First-principles data

formula & symmetry & method & remark & DOS near E$_{F}$ (about ±0.2 eV) [states/eV per atom] & spin polarization around the Fermi energy [%] & maximum local spin moment [μ_B] \\
\hline
AuCuFe2O4 & P-6m2 & PBEsol & doubtful: it relaxed to a cell whose proportions differ from the given one's by over 8% & 0.865 & -90.68 & 1.013 \\